| crystal | symmetry | method | B/G | longitudinal acoustic velocity [km s⁻¹] | transverse wave speed cT [km s⁻¹] | mean acoustic wave velocity [km s⁻¹] | Debye characteristic temperature [K] | theoretical minimum κL [W/m·K] | experiment |
|---|---|---|---|---|---|---|---|---|---|
| Y3GaTe6 | Cmc2_1 | r2SCAN+rVV10 | 2.05 | 3.63 | 1.97 | 2.20 | 206 | 0.42 | - |
| α-B2O3 | - | DFT-r2SCAN | 1.02 | 6.86 | 4.47 | 4.90 | 698 | 2.0 | B2O3 (amorphous): longitudinal speed of sound 3.47 km/s (290 K); B2O3 (amorphous, glass): transverse speed of sound 1.933 km/s (ultrasonic), Debye temperature 279.1 K (from elastic constants, ultrasonic) |